{"compound": "(0001)-oriented wurtzite-phase ZnO, surface-hydroxylated to 5.6 bridging OH groups/nm²", "system": "surface O atom (bonded to 2 Zn, and to Sn of the adsorbate; 0.2 Å above the adsorbate-free surface's top heavy atom) beside the adsorbed product of the step O-SnMe3* + H2O → O-SnMe2(OH)* + CH4 (earlier: SnMe4 binds at O-H and loses Me as CH4), adsorbate coverage of 0.92 per nm²", "method": "r2SCAN ΔSCF on r2SCAN+rVV10 geometries", "remark": "its lab check passed, but had no case like this; the slab has an unscreened polarization field; the product may have lower forms", "core-hole screening contribution to the O 1s BE shift relative to the substrate signal [eV]": 0.09}